r²SCAN gives Y2C electride (space group R-3m) a D(E) averaged from about 0.2 eV below to about 0.2 eV above E_F of 0.760 states/eV per atom and an average Fermi velocity of 2.259 10⁵ m/s.

vdW-DF3-opt2 predicts that ZrS (space group P4/nmm) has a D(E) averaged from about 0.2 eV below to about 0.2 eV above E_F of 0.684 states/eV per atom and an average Fermi velocity of 4.799 10⁵ m/s.

PBEsol predicts that Ta4Mn3 (space group I4/mmm) (at the lattice parameters of Ta4Mo3) has a D(E) averaged from about 0.2 eV below to about 0.2 eV above E_F of 0.298 states/eV per atom.

r2SCAN+SOC predicts that Ru2AgCu3 (space group Amm2) (+1.5% uniaxial strain along [001]) has a D(E) averaged from about 0.2 eV below to about 0.2 eV above E_F of 1.043 states/eV per atom, a strain energy per atom of 1.270 meV per atom and a stress along the uniaxial loading direction (positive for tension) of 1.928 GPa.

HSE06 gives Zr3VIn2C2 (space group P3m1) a D(E) averaged from about 0.2 eV below to about 0.2 eV above E_F of 0.252 states/eV per atom, a G_VRH of 95.34 GPa, a modulus of elasticity (Hill average) of 230.6 GPa, an elastic modulus C11 of 272.7 GPa, an elastic modulus C12 of 67.72 GPa and an elastic modulus C13 of 64.63 GPa.

HSE06 predicts that CaWMnP2 (space group I-4m2) has a D(E) averaged from about 0.2 eV below to about 0.2 eV above E_F of 0.426 states/eV per atom, a spin polarization near E_F of -15.54 % and a highest spin moment of any atom of 3.425 μ_B.

HSE06 gives Ca3HgO (space group Pm-3m) (at the lattice parameters of Ca3ZnO) a D(E) averaged from about 0.2 eV below to about 0.2 eV above E_F of 0.423 states/eV per atom and an elastic modulus C44 of 49.93 GPa.

r²SCAN predicts that ZrCu2Si (space group P63/mmc) has a D(E) averaged from about 0.2 eV below to about 0.2 eV above E_F of 0.145 states/eV per atom.

PBEsol gives ordered Hf0.25Zr0.75N (space group C2/m) (ε_[100] = +0.75%, uniaxial) a D(E) averaged from about 0.2 eV below to about 0.2 eV above E_F of 0.312 states/eV per atom, a strain energy per atom of 0.663 meV per atom and a stress along the uniaxial loading direction (positive for tension) of 2.567 GPa.

r²SCAN predicts that Pt3Ni3Ge4 (space group Cm) has a D(E) averaged from about 0.2 eV below to about 0.2 eV above E_F of 0.421 states/eV per atom.

PBEsol+SOC gives Fe2MnNi (space group Fm-3m) (at the lattice parameters of Fe2MnPt) a D(E) averaged from about 0.2 eV below to about 0.2 eV above E_F of 1.243 states/eV per atom, a highest spin moment of any atom of 2.917 μ_B and a maximum on-site orbital magnetic moment (absolute value) of 0.086 μ_B.

optB88-vdW gives NbCoNi (space group Cmcm) a D(E) averaged from about 0.2 eV below to about 0.2 eV above E_F of 0.791 states/eV per atom.

rev-vdW-DF2 predicts that WSn2S6 (space group C2/m) (ε_[010] = +1%, uniaxial) has a D(E) averaged from about 0.2 eV below to about 0.2 eV above E_F of 0.506 states/eV per atom, a strain energy per atom of 0.519 meV per atom and a stress along the uniaxial loading direction (positive for tension) of 0.963 GPa.

r2SCAN+SOC gives PtCu3Al3 (space group R3m) a D(E) averaged from about 0.2 eV below to about 0.2 eV above E_F of 0.322 states/eV per atom.

r²SCAN gives Pb3Si4C3 (space group R3m) (remark: doubtful) a D(E) averaged from about 0.2 eV below to about 0.2 eV above E_F of 0.245 states/eV per atom.

HSE06 gives CoPt5Cu4 (space group P4/mmm) a D(E) averaged from about 0.2 eV below to about 0.2 eV above E_F of 0.372 states/eV per atom, a spin polarization near E_F of -7.55 % and a highest spin moment of any atom of 2.490 μ_B.

WC predicts that CsCl-type CoSi (space group Pm-3m) (ε_[001] = +1.6%, uniaxial) has a D(E) averaged from about 0.2 eV below to about 0.2 eV above E_F of 0.842 states/eV per atom, an average Fermi velocity of 2.613 10⁵ m/s, a spin polarization near E_F of -53.25 % and a highest spin moment of any atom of 0.498 μ_B.

rSCAN gives MoTaS2Te2 (space group P-6m2) a D(E) averaged from about 0.2 eV below to about 0.2 eV above E_F of 0.668 states/eV per atom.

HSE06 gives In3AuAl3Ge2 (space group P-62m) (remark: doubtful) a D(E) averaged from about 0.2 eV below to about 0.2 eV above E_F of 0.315 states/eV per atom.

LDA+SOC gives AlB2N2P (space group Imm2) a D(E) averaged from about 0.2 eV below to about 0.2 eV above E_F of 0.126 states/eV per atom.

HISS gives ScRhGe (space group P-62m) (ε_[11-20] = -0.8%, uniaxial) a D(E) averaged from about 0.2 eV below to about 0.2 eV above E_F of 0.218 states/eV per atom, a strain energy per atom of 0.744 meV per atom and a stress along the uniaxial loading direction (positive for tension) of -1.944 GPa.

OFR2 predicts that ordered HfSSe0.5Te0.5 (space group Cm) (at a pressure of 4 GPa) has a D(E) averaged from about 0.2 eV below to about 0.2 eV above E_F of 0.074 states/eV per atom.

LDA predicts that FeCo2Ni (space group I-4m2) (+1.6% biaxial strain in the (001) plane, other dimensions held) has a D(E) averaged from about 0.2 eV below to about 0.2 eV above E_F of 0.922 states/eV per atom, an average Fermi velocity of 2.959 10⁵ m/s, a spin polarization near E_F of -41.52 %, a highest spin moment of any atom of 2.519 μ_B, a MAE (positive for easy axis) of 0.026 meV per atom and a K_u of 0.396 MJ/m³.

r²SCAN predicts that Pt3Ni4Cu (space group I4/mmm) has a D(E) averaged from about 0.2 eV below to about 0.2 eV above E_F of 1.113 states/eV per atom, a spin polarization near E_F of -70.55 % and a highest spin moment of any atom of 0.862 μ_B.

r²SCAN predicts that ReRh5Ni2 (space group I4/mmm) (at 16 GPa) has a D(E) averaged from about 0.2 eV below to about 0.2 eV above E_F of 0.991 states/eV per atom, a spin polarization near E_F of -21.54 % and a highest spin moment of any atom of 0.600 μ_B.

PBEsol gives La5As4Sb (space group R-3m) a D(E) averaged from about 0.2 eV below to about 0.2 eV above E_F of 0.169 states/eV per atom.

PBEsol gives LaScPtNiZn4 (space group Amm2) a D(E) averaged from about 0.2 eV below to about 0.2 eV above E_F of 0.491 states/eV per atom.

AM05 predicts that Sc3ZrAu2 (space group P4/mmm) has a D(E) averaged from about 0.2 eV below to about 0.2 eV above E_F of 0.924 states/eV per atom.

r2SCAN+SOC gives Ni3Zn (space group I4/mmm) (remark: doubtful: the average over energy may be far from the value at the Fermi level itself, and can even change the other way) a D(E) averaged from about 0.2 eV below to about 0.2 eV above E_F of 0.890 states/eV per atom.

HSE12s+SOC gives ordered Hf0.5Zr0.5Rh2 (space group F-43m) a D(E) averaged from about 0.2 eV below to about 0.2 eV above E_F of 0.892 states/eV per atom.

rMS-RPBEl predicts that Ni3Te4 (space group C2/m) has a D(E) averaged from about 0.2 eV below to about 0.2 eV above E_F of 0.570 states/eV per atom.

LDA gives Sr2VSe4 (space group I4/mmm) a D(E) averaged from about 0.2 eV below to about 0.2 eV above E_F of 0.461 states/eV per atom, a spin polarization near E_F of 80.47 % and a highest spin moment of any atom of 1.096 μ_B.